DFT results

At the DFT (r2SCAN) level, a W substitutional on Cr in CaLa2CrO6 (R-3) (1 in 4) shows a cell length a of 5.843 Å, a c-axis lattice parameter of 13.73 Å, an average of the 6 shortest interatomic distances from the doping site of 1.917 Å and a per-atom volume change ΔV/V0 of 3.109 %.